{"formula": "gaseous RhF2(NH2)", "case": "name: amidodifluororhodium", "xc": "G0W0@ωB97X-D3(BJ)//ωB97X-D3(BJ)", "remark": "not checked against measurements; a ground state's spin is unsure", "binding energy of occupied level 7 (counted from the highest, with levels of like energy grouped) [eV]": 11.7, "binding energy of occupied level 8 (counted from the highest, with levels of like energy grouped) [eV]": 13.0, "binding energy of occupied level 9 (counted from the highest, with levels of like energy grouped) [eV]": 13.6, "binding energy of occupied level 10 (counted from the highest, with levels of like energy grouped) [eV]": 13.7, "binding energy of occupied level 11 (counted from the highest, with levels of like energy grouped) [eV]": 14.0, "binding energy of occupied level 12 (counted from the highest, with levels of like energy grouped) [eV]": 14.4}
{"formula": "gaseous Mo(PhEt)(CO)", "case": "name: carbonyl(ethylbenzene)molybdenum", "xc": "G0W0@ωB97X-D3(BJ)//ωB97X-D3(BJ)", "remark": "not checked against measurements", "binding energy of occupied level 7 (counted from the highest, with levels of like energy grouped) [eV]": 12.4, "binding energy of occupied level 8 (counted from the highest, with levels of like energy grouped) [eV]": 13.0, "binding energy of occupied level 9 (counted from the highest, with levels of like energy grouped) [eV]": 13.3, "binding energy of occupied level 10 (counted from the highest, with levels of like energy grouped) [eV]": 14.1, "binding energy of occupied level 11 (counted from the highest, with levels of like energy grouped) [eV]": 14.2, "binding energy of occupied level 12 (counted from the highest, with levels of like energy grouped) [eV]": 14.2}
{"formula": "gaseous Ta(NtBu)(NH2)3", "case": "name: triamido(tert-butylimido)tantalum", "xc": "G0W0@ωB97X-D3(BJ)//ωB97X-D3(BJ)", "remark": "not checked against measurements", "binding energy of occupied level 7 (counted from the highest, with levels of like energy grouped) [eV]": 13.0, "binding energy of occupied level 8 (counted from the highest, with levels of like energy grouped) [eV]": 13.6, "binding energy of occupied level 9 (counted from the highest, with levels of like energy grouped) [eV]": 13.6, "binding energy of occupied level 10 (counted from the highest, with levels of like energy grouped) [eV]": 14.9, "binding energy of occupied level 11 (counted from the highest, with levels of like energy grouped) [eV]": 15.0, "binding energy of occupied level 12 (counted from the highest, with levels of like energy grouped) [eV]": 16.0}
{"formula": "gaseous IrCp(CO)(N2)", "case": "name: carbonyl(cyclopentadienyl)(dinitrogen)iridium", "xc": "G0W0@ωB97X-D3(BJ)//ωB97X-D3(BJ)", "remark": "not checked against measurements", "binding energy of occupied level 7 (counted from the highest, with levels of like energy grouped) [eV]": 13.7, "binding energy of occupied level 8 (counted from the highest, with levels of like energy grouped) [eV]": 14.1, "binding energy of occupied level 9 (counted from the highest, with levels of like energy grouped) [eV]": 14.6, "binding energy of occupied level 10 (counted from the highest, with levels of like energy grouped) [eV]": 14.9, "binding energy of occupied level 11 (counted from the highest, with levels of like energy grouped) [eV]": 15.6, "binding energy of occupied level 12 (counted from the highest, with levels of like energy grouped) [eV]": 15.8}